Simulation summary

An O atom (bonded to 1 In and 2 Ga at 1.85 to 2.35 Å) in amorphous phase of In-Ga-Zn-O with 1:2:1 cation stoichiometry (defect-free, quenched sample 5) was studied in r2SCAN with semicore states (remark: such values missed their lab check; a learned potential made the glass), where its ¹⁷O quadrupole coupling C_Q (eQV_zz/h) equals 5.97 MHz.
An O atom (bonded to 2 In and 2 Zn; 3.87 Å from the defect) at interstitial H (charge +1; as a hydroxyl; nearest metals Zn at 2.3 Å, In at 2.6 Å, In at 2.7 Å, In at 2.8 Å and In at 3.0 Å) in amorphous InZnO_x (In/Zn = 2/1) was studied in r2SCAN (remark: such values missed their lab check; a learned potential made the glass), where its ¹⁷O quadrupole coupling C_Q (eQV_zz/h) equals 1.46 MHz and its electric field gradient asymmetry parameter equals 0.78.
An O atom (bonded to 1 Ga and 2 Zn at 1.88 to 1.89 Å) in amorphous Ga-Zn oxide (Ga:Zn = 1:2) (defect-free, quenched sample 6) was studied in r2SCAN with semicore states (remark: such values missed their lab check; a learned potential made the glass; the sign means little, as η is near 1), where its ¹⁷O quadrupole coupling C_Q (eQV_zz/h) equals 3.67 MHz.
An O atom (neighbours Ga at 1.85 Å (which has 4 O), In at 2.03 Å (4 O), In at 2.18 Å (5 O); 2.21 Å from the defect) at an O vacancy (charge +2; the missing O was bonded to 3 In and 1 Ga; nearest metals In at 2.2 Å, In at 2.3 Å, In at 2.5 Å, Ga at 2.6 Å and Ga at 3.1 Å) in amorphous phase of In-Ga-Zn-O with 2:1:3 cation stoichiometry was studied in r2SCAN (remark: such values missed their lab check; a learned potential made the glass), where its ¹⁷O quadrupole coupling C_Q (eQV_zz/h) equals 6.19 MHz and its electric field gradient asymmetry parameter equals 0.37.
An O atom (bonded to 2 In and 1 Ga at 1.85 to 2.27 Å) in amorphous InGaO_x (In/Ga = 1/5) (defect-free, quenched sample 3) was studied in r2SCAN with semicore states (remark: such values missed their lab check; a learned potential made the glass), where its ¹⁷O quadrupole coupling C_Q (eQV_zz/h) equals 4.83 MHz.
Within LAK on r2SCAN geometries, an O atom (bonded to 4 Zn; to 1 In and 3 Zn without the defect; 2.93 Å from the defect) at an O vacancy with one H 4.0 Å away (charge -1; as H on metal; the missing O was bonded to 4 Zn; the metals nearest to the vacant site are In at 1.9 Å, Zn at 2.0 Å, Zn at 2.0 Å, Zn at 2.0 Å and In at 3.2 Å) in amorphous InZnO_x (In/Zn = 1/5) (remark: such values missed their lab check; a learned potential made the glass; it may ionize in a larger cell; metals trap two of the electrons, and in HSE06 such forms are almost never as stable as charge +1) is found to have a ¹⁷O quadrupole coupling C_Q (eQV_zz/h) of -1.65 MHz.
An O atom (bonded to 1 Ga and 3 Zn; 2.93 Å from the defect) at an O vacancy holding one H (charge +1; as H on metal; the missing O was bonded to 1 Ga and 3 Zn; nearest metals Ga at 1.9 Å, Zn at 2.1 Å, Zn at 2.7 Å, Ga at 2.8 Å and Zn at 3.1 Å) in amorphous Ga-Zn oxide (Ga:Zn = 1:1) was studied in LAK on r2SCAN geometries (remark: such values missed their lab check; a learned potential made the glass), where its ¹⁷O quadrupole coupling C_Q (eQV_zz/h) equals 3.25 MHz.
Within HSE06 on r2SCAN geometries, an O atom (bonded to 3 Ga; 3.01 Å from the defect) at an O vacancy holding one H (charge -1; as H on metal; the missing O was bonded to 3 Ga; nearest metals Ga at 1.4 Å, Ga at 1.7 Å, Ga at 2.1 Å, Ga at 3.1 Å and Ga at 3.5 Å) in amorphous Ga2O3 (remark: such values missed their lab check; a learned potential made the glass; metals trap two of the electrons) is found to have a ¹⁷O quadrupole coupling C_Q (eQV_zz/h) of 4.36 MHz.
Within r2SCAN with semicore states, an O atom (bonded to 1 In, 1 Ga and 1 Zn at 1.82 to 2.12 Å) in amorphous phase of In-Ga-Zn-O with 1:1:2 cation stoichiometry (defect-free, quenched sample 7) (remark: such values missed their lab check; a learned potential made the glass) is found to have a ¹⁷O quadrupole coupling C_Q (eQV_zz/h) of 5.38 MHz.
Within LAK on r2SCAN geometries, an O atom (bonded to 1 In, 1 Ga and 1 Zn at 1.88 to 2.03 Å) in amorphous In-Ga-Zn oxide (In:Ga:Zn = 2:1:2) (defect-free, quenched sample 6) (remark: such values missed their lab check; a learned potential made the glass) is found to have a ¹⁷O quadrupole coupling C_Q (eQV_zz/h) of 5.87 MHz.
Within HSE06 on r2SCAN geometries, an O atom (bonded to 3 Ga; 3.11 Å from the defect) at an O vacancy with two H 2.7 and 4.2 Å away (charge +2; as one H on metal and a hydroxyl; the missing O was bonded to 3 Ga; the metals nearest to the vacant site are Ga at 2.0 Å, Ga at 2.1 Å, Ga at 2.4 Å, Ga at 2.8 Å and Ga at 3.4 Å) in amorphous GaZnO_x (Ga/Zn = 5/1) (remark: such values missed their lab check; a learned potential made the glass) is found to have a ¹⁷O quadrupole coupling C_Q (eQV_zz/h) of 6.83 MHz.
Within LAK on r2SCAN geometries, an O atom (bonded to 1 In, 2 Ga and 1 Zn at 1.87 to 2.31 Å) in amorphous In-Ga-Zn oxide (In:Ga:Zn = 2:3:1) (defect-free, quenched sample 5) (remark: such values missed their lab check; a learned potential made the glass) is found to have a ¹⁷O quadrupole coupling C_Q (eQV_zz/h) of 2.75 MHz.
An O atom (bonded to 3 In and 1 Ga; 3.53 Å from the defect) at interstitial H (charge -1; as a hydroxyl; nearest metals In at 2.5 Å, In at 2.6 Å, Ga at 2.6 Å, In at 2.6 Å and In at 2.8 Å) in amorphous phase of In-Ga-Zn-O with 3:2:1 cation stoichiometry was studied in HSE06 on r2SCAN geometries (remark: such values missed their lab check; a learned potential made the glass; it may ionize in a larger cell; metals trap two of the electrons, and in HSE06 such forms are almost never as stable as charge +1), where its ¹⁷O quadrupole coupling C_Q (eQV_zz/h) equals 1.64 MHz.
An O atom (bonded to 2 Ga and 1 Zn at 1.86 to 1.97 Å) in amorphous phase of In-Ga-Zn-O with 1:4:1 cation stoichiometry (defect-free, quenched sample 7) was studied in LAK on r2SCAN geometries (remark: such values missed their lab check; a learned potential made the glass), where its ¹⁷O quadrupole coupling C_Q (eQV_zz/h) equals 3.86 MHz.
Within r2SCAN, an O atom (bonded to 4 In; 2.86 Å from the defect) at an O vacancy holding one H (charge +1; as H on metal; the missing O was bonded to 4 In; nearest metals In at 2.2 Å, In at 2.2 Å, In at 2.4 Å, In at 2.6 Å and In at 3.6 Å) in amorphous In-Ga oxide (In:Ga = 2:1) (remark: such values missed their lab check; a learned potential made the glass) is found to have a ¹⁷O quadrupole coupling C_Q (eQV_zz/h) of 2.96 MHz and an electric field gradient asymmetry parameter of 0.78.
Within r2SCAN, an O atom (bonded to 3 Ga; 3.01 Å from the defect) at an O vacancy holding two H (charge +2; as one H on metal and a hydroxyl; the missing O was bonded to 1 In and 2 Ga; nearest metals Ga at 1.9 Å, In at 2.2 Å, Ga at 2.5 Å, Ga at 2.8 Å and Ga at 3.6 Å) in amorphous InGaO_x (In/Ga = 1/2) (remark: such values missed their lab check; a learned potential made the glass) is found to have a ¹⁷O quadrupole coupling C_Q (eQV_zz/h) of 5.87 MHz and an electric field gradient asymmetry parameter of 0.19.